DFT results

- monoclinic LuO₈Ta₂Y in P2, monoclinic: GGA-PBEsol mean electron mass 1.74 m_e
- trigonal AlGaN₂ in P3m1, trigonal, at p = 3 GPa: GLLB-SC mean electron mass 0.26 m_e
- NaLiS in P42/mmc: SCAN+rVV10 mean electron mass 0.35 m_e
- NaLiCdI4 in P2/m: OFR2 mean electron mass 0.47 m_e
- rhombohedral BeCd₄SSe₄ in R3m, rhombohedral: r2SCAN meta-GGA mean electron mass 0.13 m_e
- tetragonal indium arsenate (InAsO₄) in I4₁/amd, tetragonal: MS0 mean electron mass 0.23 m_e
- trigonal GeLiP in P3m1, trigonal: GGA-PBEsol mean electron mass 0.40 m_e
- tetragonal AlGa₂InSb₄ in I4̄, tetragonal: HSE06 hybrid DFT mean electron mass 0.05 m_e
- trigonal scandium oxysulfide (Sc₂O₂S) in P3̄m1, trigonal: r2SCAN meta-GGA mean electron mass 0.80 m_e
- tetragonal O₄PtZr in I4₁md, tetragonal: r2SCAN meta-GGA mean electron mass 1.17 m_e
- rhombohedral AlC₂KO₆ in R3̄, rhombohedral: GGA-PBEsol mean electron mass 1.30 m_e
- tetragonal AgInMg₂Se₄ in I4̄2m, tetragonal: MS-B86bl mean electron mass 0.16 m_e
- tetragonal CdMg₂Te₄Zn in I4̄, tetragonal: r2SCAN+D4 mean electron mass 0.16 m_e
- cubic NaSbSr in F4̄3m, cubic: GGA-PBEsol mean electron mass 0.18 m_e
- In3GaSe4I4 in P1: rVV10 mean electron mass 0.14 m_e
- cubic lithium hexafluoroniobate (LiNbF₆) in Fm3̄m, cubic: DFT-LDA (remark: doubtful) mean electron mass 4.41 m_e
- tetragonal CaFr₂H₄ in I4/mmm, tetragonal: HSE06 hybrid DFT mean electron mass 0.51 m_e
- hexagonal LiO₂Ta in P6₃/mmc, hexagonal: DFT-LDA (remark: doubtful) mean electron mass 2.23 m_e
- cubic AsLiRuZr in F4̄3m, cubic: LDA (VWN) mean electron mass 0.30 m_e
- rhombohedral Se₃SiZn in R3̄, rhombohedral: SCAN+rVV10 mean electron mass 0.12 m_e
- trigonal H₂ILa in P3̄m1, trigonal: DFT-LDA mean electron mass 0.92 m_e
- hexagonal FrS₂Sc in P6₃/mmc, hexagonal: GGA-PBEsol mean electron mass 0.49 m_e
- Ca4AsPO in I4mm: vdW-DF mean electron mass 0.31 m_e
- rhombohedral LaOPZn in R3̄m, rhombohedral: GGA-PBEsol mean electron mass 0.25 m_e
- Li2ZnSi in F-43m: r2SCAN meta-GGA mean electron mass 0.43 m_e
- Ca2Mg2SiGe in Pmc21: TASK mean electron mass 0.53 m_e
- tetragonal Ba₂I₂MgO₂ in I4/mmm, tetragonal: LAK mean electron mass 1.16 m_e
- triclinic InLu₅O₁₂W in P1, triclinic: GGA-PBEsol (remark: doubtful) mean electron mass 2.01 m_e
- triclinic Al₃GaIn₂P₆ in P1, triclinic: DFT-LDA mean electron mass 0.35 m_e
- Hg3Ga3TeSe2I3 in P31m: PBEsol+D4 mean electron mass 0.11 m_e
- Rb2Sb2STeSe2 in P1: GGA-PBEsol mean electron mass 0.41 m_e
- rhombohedral AgFe₂IO₆ in R3, rhombohedral: r2SCAN meta-GGA (remark: doubtful: two programs disagree under PBEsol) mean electron mass 8.11 m_e